rev-vdW-DF2 on r2SCAN+rVV10 geometries gives the reaction Si-Si + HBr → Si-Br + H-Si of one molecule with one Si-Si bond in amorphous SiC:H with a hydrogen content of 42 at.% (simulation cell Si40C44H60) (at one 2.39 Å bond picked for a low transition state, for a low product and as typical, with the attacked Si bonded to 2 C and 2 Si, and the leaving Si to 1 H, 2 C and 1 Si at angles of 98°, 116° and 116° to the bond) (remark: barely checked against measurements; the glass is a bond-switching model; probably about 0.2 eV too low, to judge by coupled cluster on molecules) a transition-state energy (relative to the free gas and the empty glass) of 1.24 eV and an activation barrier (from the molecule's lowest state beside the bond) of 0.71 eV.

rev-vdW-DF2 on r2SCAN+rVV10 geometries predicts that the reaction Sn-O + NH3 → Sn-NH2 + H-O of one molecule with one Sn-O bond in ZnSnO3 glass (at one 1.96 Å bond of the attacked SnO5 unit, selected for low transition-state energy, the leaving O bound to 1 Sn and 2 Zn at 110° and 112° from the bond) (remark: barely checked against measurements; a learned potential made the glass; other bonds change too; probably about 0.2 eV too low, to judge by coupled cluster on molecules; the search is unsure in glasses with a metal; the attacked bond doesn't fully break; includes a lasting rearrangement of the glass; a higher saddle may lie on the way) has a transition-state energy (relative to the free gas and the empty glass) of 1.24 eV.

r2SCAN+rVV10 gives the reaction Zn-O + CH3OH → Zn-OCH3 + H-O of one molecule with one Zn-O bond in InGaZnO4 glass (for one 1.99 Å bond taken as typical, with O (coordinated to 3 Zn and 1 Ga, at 101°, 105° and 132° to the bond) displaced from the attacked Zn (5-fold coordinated by O)) (remark: barely checked against measurements; a learned potential made the glass; other bonds change too; probably about 0.2 eV too low, to judge by coupled cluster on molecules; the search is unsure in glasses with a metal; a higher saddle may lie on the way) a transition-state energy (relative to the free gas and the empty glass) of 3.62 eV and an activation barrier (from the molecule's lowest state beside the bond) of 0.32 eV.

r2SCAN+rVV10 gives the reaction Zr-O + CH3OH → Zr-OCH3 + H-O of one molecule with one Zr-O bond in amorphous ZrO2 (at one 2.18 Å bond picked for a low product, with the attacked Zr bonded to 6 O, and the leaving O to 4 Zr at angles of 100°, 103° and 106° to the bond) (remark: barely checked against measurements; a learned potential made the glass; other bonds change too; probably about 0.2 eV too low, to judge by coupled cluster on molecules; the search is unsure in glasses with a metal; the attacked bond doesn't fully break) a transition-state energy (relative to the free gas and the empty glass) of 1.70 eV and an activation barrier (from the molecule's lowest state beside the bond) of 1.43 eV.

r2SCAN on r2SCAN+rVV10 geometries gives the reaction Y-O + NH3 → Y-NH2 + H-O of one molecule with one Y-O bond in Y2Si2O7 glass (one 2.26 Å site chosen for low transition-state and product energies, attacked Y having 8 O nearest neighbours, leaving O having 1 Si and 2 Y, at angles of 98° and 141° to the bond) (remark: barely checked against measurements; a learned potential made the glass; other bonds change too; probably about 0.2 eV too low, to judge by coupled cluster on molecules; the search is unsure in glasses with a metal; the attacked bond doesn't fully break) a transition-state energy (relative to the free gas and the empty glass) of 0.21 eV and an activation barrier (from the molecule's lowest state beside the bond) of 0.71 eV.

r2SCAN+rVV10 gives the reaction Si-OH + HBr → Si-Br + H2O of one molecule with one Si-OH bond in amorphous SiO2 with one OH group to six Si (modelled as Si36O75H6) (at one 1.61 Å bond picked for a low transition state, with the attacked Si bonded to 4 O, and the leaving O to 1 H and 1 Si at an angle of 125° to the bond) (remark: barely checked against measurements; the glass is a bond-switching model; probably about 0.2 eV too low, to judge by coupled cluster on molecules; the highest of 2 saddles) a transition-state energy (relative to the free gas and the empty glass) of 0.59 eV and an activation barrier (from the molecule's lowest state beside the bond) of 0.78 eV.

r2SCAN+rVV10 predicts that the reaction B-O + HCl → B-Cl + H-O of one molecule with one B-O bond in borosilicate glass with an atomic ratio B:Si = 4:15 (modeled as Si30B8O72) (at a representative 1.36 Å B–O bond, attacked B coordinated by 3 O, leaving O by 1 B and 1 Si, B–O–Si angle 149°) (remark: barely checked against measurements; the glass is a bond-switching model; probably about 0.2 eV too low, to judge by coupled cluster on molecules; the attacked bond doesn't fully break) has a transition-state energy (relative to the free gas and the empty glass) of 0.82 eV and an activation barrier (from the molecule's lowest state beside the bond) of 1.10 eV.

HSE06-D3(BJ)//r2SCAN+rVV10 gives the etch step (*N)SiF3 + HF(g) + H2O(g) → *NH + H2O(g) + SiF4(g) (HF breaking the last Si-N back bond, with H2O as the proton's relay; once the site has reacted with 2 HF) on amorphous Si3N4 with 4.3 NH2 and 4.3 NH per nm² (at the Si that starts bonded to F at 1.58, F at 1.58, F at 1.58 and N at 1.67 Å, whose 1.67 Å bond breaks, 1.16 nm² cell) (remark: r2SCAN+rVV10 missed its lab check on barriers; its edge-sharing tetrahedra may be unusually reactive; one patch of a glass that a learned potential made; one site of one small amorphous model; the surface is metastable, as it has a lower form) a transition-state energy (relative to the separated reactants) of 0.19 eV and a reverse barrier (from the adsorbed products) of 0.99 eV.

rev-vdW-DF2 on r2SCAN+rVV10 geometries predicts that the reaction W-O + HF → W-F + H-O of one molecule with one W-O bond in WO3 glass (site selected as typical, W–O distance 1.93 Å, first shell of 6 O for the attacked W and 2 W for the leaving O, W–O–W = 109°) (remark: barely checked against measurements; a learned potential made the glass; its cells are open ones, with large voids; probably about 0.2 eV too low, to judge by coupled cluster on molecules; the search is unsure in glasses with a metal; the attacked bond doesn't fully break) has a transition-state energy (relative to the free gas and the empty glass) of 0.44 eV and an activation barrier (from the molecule's lowest state beside the bond) of 0.83 eV.

PBE0-D3(BJ) on r2SCAN+rVV10 geometries gives the reaction Ge-Se + HF → Ge-F + H-Se of one molecule with one Ge-Se bond in GeSe glass (single 2.55 Å bond picked for low TS energy, attacked Ge 2-fold coordinated by Se, leaving Se 2-fold coordinated by Ge, bond angle at that Se 107°) (remark: barely checked against measurements; a learned potential made the glass; probably about 0.2 eV too low, to judge by coupled cluster on molecules; the attacked bond doesn't fully break) a transition-state energy (relative to the free gas and the empty glass) of 0.43 eV and an activation barrier (from the molecule's lowest state beside the bond) of 0.67 eV.

PBE0-D3(BJ) on r2SCAN+rVV10 geometries predicts that the reaction Si-O + H2 → Si-H + H-O of one molecule with one Si-O bond in amorphous SiO_x (x = 1.75) in a supercell of composition Si40O70 (for a representative 1.63 Å Si–O bond, attacked Si coordinated by 3 O and 1 Si, leaving O by 2 Si, Si–O–Si angle 144°) (remark: barely checked against measurements; the glass is a bond-switching model; probably about 0.2 eV too low, to judge by coupled cluster on molecules) has a transition-state energy (relative to the free gas and the empty glass) of 2.83 eV and an activation barrier (from the molecule's lowest state beside the bond) of 3.00 eV.

r2SCAN on r2SCAN+rVV10 geometries predicts that the reaction Si-O + H2 → Si-H + H-O of one molecule with one Si-O bond in Si4O5N2 glass (a single typical 1.65 Å bond between the attacked Si (bound to 2 O, 2 N) and the leaving O (bound to 2 Si, bond angle 139°)) (remark: barely checked against measurements; a learned potential made the glass; probably about 0.2 eV too low, to judge by coupled cluster on molecules; the highest of 2 saddles) has a transition-state energy (relative to the free gas and the empty glass) of 2.77 eV and an activation barrier (from the molecule's lowest state beside the bond) of 2.54 eV.

rev-vdW-DF2 on r2SCAN+rVV10 geometries gives the reaction La-O + H2 → La-H + H-O of one molecule with one La-O bond in La2Si2O7 glass (arithmetic mean across 3 typical bonds) (remark: barely checked against measurements; a learned potential made the glass; probably about 0.2 eV too low, to judge by coupled cluster on molecules; the search is unsure in glasses with a metal; many such bonds gave no path; at some sites the attacked bond doesn't fully break) a transition-state energy (relative to the free gas and the empty glass) of 2.03 eV.

r2SCAN+rVV10 gives the reaction Si-N + H2 → Si-H + H-N of one molecule with one Si-N bond in Hf2Si2O5N2 glass (arithmetic mean across 3 typical bonds) (remark: barely checked against measurements; a learned potential made the glass; probably about 0.2 eV too low, to judge by coupled cluster on molecules; the search is unsure in glasses with a metal; many such bonds gave no path; at some sites the attacked bond doesn't fully break; at some sites a higher saddle may lie on the way) a transition-state energy (relative to the free gas and the empty glass) of 2.65 eV and an activation barrier (from the molecule's lowest state beside the bond) of 2.52 eV.

PBE0-D3(BJ) on r2SCAN+rVV10 geometries gives the reaction Y-O + NH3 → Y-NH2 + H-O of one molecule with one Y-O bond in Y2O3 glass (a single bond of length 2.12 Å selected for low TS energy, target Y bound to 5 O, departing O bound to 4 Y at 96°, 98° and 160° from the bond) (remark: barely checked against measurements; a learned potential made the glass; other bonds change too; probably about 0.2 eV too low, to judge by coupled cluster on molecules; the search is unsure in glasses with a metal; the attacked bond doesn't fully break) a transition-state energy (relative to the free gas and the empty glass) of -0.14 eV.

RPBE//r2SCAN+rVV10 gives the etch step (*Ge)SiCl3 + Cl(g) → *Ge• + SiCl4(g) (Cl• breaking the last Si-Ge back bond, from the Si side; once the site has reacted with 2 Cl2) on (100)-(2×1) Si0.5Ge0.5 with one Cl on each dimer atom (at a site where one Si atom starts bonded to Cl at 2.07, Cl at 2.07, Cl at 2.09, Cl at 2.68, Ge at 2.55 Å, 1.22 nm² cell) (remark: r2SCAN+rVV10 missed its lab check on barriers; includes the strain of a crowded layer; one random arrangement of the alloy; semilocal DFT tends to lower or remove radicals' barriers; without the halogen atom's spin-orbit coupling) a transition-state energy (relative to the separated reactants) of 0.26 eV.

PBE0-D3(BJ) on r2SCAN+rVV10 geometries gives the reaction Ca-O + HF → Ca-F + H-O of one molecule with one Ca-O bond in CaMgSi2O6 glass (at a representative 2.43 Å Ca–O bond, with the attacked Ca coordinated by 7 O, and the leaving O by 1 Si and 3 Ca at 105°, 110° and 117° to that bond) (remark: barely checked against measurements; a learned potential made the glass; other bonds change too; probably about 0.2 eV too low, to judge by coupled cluster on molecules; the search is unsure in glasses with a metal) a transition-state energy (relative to the free gas and the empty glass) of 0.27 eV and an activation barrier (from the molecule's lowest state beside the bond) of 0.85 eV.

rev-vdW-DF2 on r2SCAN+rVV10 geometries gives the reaction Al-O + NH3 → Al-NH2 + H-O of one molecule with one Al-O bond in LaAlO3 glass (for cleavage of one typical Al–O bond of length 1.76 Å, Al center bound to 4 O, departing O bound to 2 Al and 1 La, angles at O of 120° and 134° to the bond) (remark: barely checked against measurements; a learned potential made the glass; other bonds change too; probably about 0.2 eV too low, to judge by coupled cluster on molecules; the search is unsure in glasses with a metal; the attacked bond doesn't fully break) a transition-state energy (relative to the free gas and the empty glass) of 2.06 eV and an activation barrier (from the molecule's lowest state beside the bond) of 0.18 eV.

rev-vdW-DF2 on r2SCAN+rVV10 geometries predicts that the reaction Si-O + H2 → Si-H + H-O of one molecule with one Si-O bond in Al2SiO5 glass (for cleavage of one typical Si–O bond of length 1.64 Å, Si center bound to 4 O, departing O bound to 1 Si and 2 Al, angles at O of 128° and 132° to the bond) (remark: barely checked against measurements; a learned potential made the glass; other bonds change too; probably about 0.2 eV too low, to judge by coupled cluster on molecules; the search is unsure in glasses with a metal) has a transition-state energy (relative to the free gas and the empty glass) of 2.70 eV and an activation barrier (from the molecule's lowest state beside the bond) of 2.59 eV.

r2SCAN on r2SCAN+rVV10 geometries predicts that the reaction Si-O + CH3OH → Si-OCH3 + H-O of one molecule with one Si-O bond in BPSG with an atomic ratio B:P:Si = 3:2:14 (modeled as Si28B6P4O75) (lowest of all such bonds tested) (remark: barely checked against measurements; the glass is a bond-switching model; probably about 0.2 eV too low, to judge by coupled cluster on molecules; includes a lasting rearrangement of the glass; a higher saddle may lie on the way) has a transition-state energy (relative to the free gas and the empty glass) of 0.44 eV.

r2SCAN on r2SCAN+rVV10 geometries predicts that the reaction Ta-O + CH3OH → Ta-OCH3 + H-O of one molecule with one Ta-O bond in Ta2O5 glass (site selected as typical, Ta–O distance 1.84 Å, first shell of 6 O for the attacked Ta and 2 Ta for the leaving O, Ta–O–Ta = 145°) (remark: barely checked against measurements; a learned potential made the glass; other bonds change too; probably about 0.2 eV too low, to judge by coupled cluster on molecules; the search is unsure in glasses with a metal; the attacked bond doesn't fully break; includes a lasting rearrangement of the glass; a higher saddle may lie on the way; the search may have missed a lower form) has a transition-state energy (relative to the free gas and the empty glass) of 2.34 eV.

RPBE//r2SCAN+rVV10 predicts that the etch step (*O)2(*SiCl)SiCl + Cl(g) → (*O)2SiCl2 + *SiCl• (Cl• breaking the Si-Si dimer bond; O inserted in two of its back bonds) on mono-Cl-terminated Si(100)-(2×1) (one Cl bonded to each dimer atom) (1.18 nm² supercell) (remark: r2SCAN+rVV10 missed its lab check on barriers; a lower path may exist; semilocal DFT tends to lower or remove radicals' barriers; without the halogen atom's spin-orbit coupling) has a transition-state energy (relative to the separated reactants) of 0.47 eV.

RPBE//r2SCAN+rVV10 predicts that the ligand transfer F* + SiCl3(CH3) → Cl* + SiFCl2(CH3), which hands Cl to a top In atom (originally bonded to 3 O and 3 F) on bixbyite-structure In2O3(111) fluorinated to 3.4 F per nm² (1.78 nm² supercell) (remark: r2SCAN+rVV10 missed its lab check on barriers) has a transition-state energy (relative to the separated reactants) of 1.71 eV and a reverse barrier (from the adsorbed products) of 1.96 eV.

r2SCAN+rVV10 gives the reaction Si-Si + H2S → Si-SH + H-Si of one molecule with one Si-Si bond in H12Si108 model of a-Si:H with 10% H (arithmetic mean across 3 typical bonds) (remark: barely checked against measurements; a learned potential made the glass; some cells of the glass have a lower form; probably about 0.2 eV too low, to judge by coupled cluster on molecules; many such bonds gave no path; at some sites the attacked bond doesn't fully break) a transition-state energy (relative to the free gas and the empty glass) of 2.04 eV.

ωB97M-V//r2SCAN+rVV10 predicts that the reaction O-Co(C5H5)* + MeOH → O-Co(OMe)* + CpH (co-reactant's ligand exchange; following O-H* + CoCp2 → O-Co(C5H5)* + CpH; the grafted Co is bonded to one O and one OH of the surface) on hydroxylated α-cristobalite SiO2(101) with 4.9 single silanols per nm² (1.63 nm² supercell) (remark: r2SCAN+rVV10 missed its lab check on barriers; a spin crossing wasn't calculated; the reference surface isn't in its lowest form; the reference surface relaxed to a lower form) has a transition-state energy (relative to the separated reactants) of 0.25 eV and a reverse barrier (from the adsorbed products) of 0.64 eV.

r2SCAN+rVV10 predicts that the reaction Ti-O + NH3 → Ti-NH2 + H-O of one molecule with one Ti-O bond in SrTiO3 glass (at one 1.98 Å bond picked for a low transition state and for a low product, with the attacked Ti bonded to 5 O, and the leaving O to 3 Ti and 1 Sr at angles of 96°, 107° and 156° to the bond) (remark: barely checked against measurements; a learned potential made the glass; other bonds change too; probably about 0.2 eV too low, to judge by coupled cluster on molecules; the search is unsure in glasses with a metal; the attacked bond doesn't fully break) has a transition-state energy (relative to the free gas and the empty glass) of 0.12 eV and an activation barrier (from the molecule's lowest state beside the bond) of 0.17 eV.

r2SCAN+rVV10 predicts that the reaction Si-CH3 + HBr → Si-Br + CH4 of one molecule with one Si-CH3 bond in p-OSG (SiCOH) with 2 CH3 per 3 Si (cell composition Si27C18O45H54) (single typical site: bond length 1.84 Å, Si under attack with 3 O and 1 C neighbors, departing C with 3 H and 1 Si neighbors and angles to the bond of 110°, 111° and 111°) (remark: barely checked against measurements; the glass is a bond-switching model; probably about 0.2 eV too low, to judge by coupled cluster on molecules) has a transition-state energy (relative to the free gas and the empty glass) of 1.47 eV and an activation barrier (from the molecule's lowest state beside the bond) of 1.86 eV.

PBE0-D3(BJ) on r2SCAN+rVV10 geometries gives the reaction Te-O + NH3 → Te-NH2 + H-O of one molecule with one Te-O bond in TeO2 glass (single 1.95 Å bond picked for low TS energy, attacked Te 4-fold coordinated by O, leaving O 2-fold coordinated by Te, bond angle at that O 134°) (remark: barely checked against measurements; a learned potential made the glass; probably about 0.2 eV too low, to judge by coupled cluster on molecules; leaves out any barrier to the bond's final parting) a transition-state energy (relative to the free gas and the empty glass) of 0.55 eV and an activation barrier (from the molecule's lowest state beside the bond) of 0.53 eV.